DFT results

With r2SCAN-L, we obtain for AgCuAuI2Br2 [Ama2] a density of electronic states g(E) within roughly 0.4 eV on either side of the Fermi level of 0.809 states/eV per atom.
Calculations on MnFeZn₄ [Immm] (+3.38% shear strain between [100] and [001]) with DFT-PBEsol yield a magnetic moment per atom of 0.9 Bohr magnetons per atom.